DFT results

[ωB97X-D3(BJ)] gaseous Cu(nacnac)(CNMe), name: (N,N'-dimethyl-2,4-pentanediiminato)(methyl isocyanide)copper: Cu–N distance (center to ligand) = 1.954 angstrom, Cu–C distance (center to ligand) = 1.850 angstrom, C–Cu–N interatomic angle = 130 degrees, angle between two Cu–N bonds = 100 degrees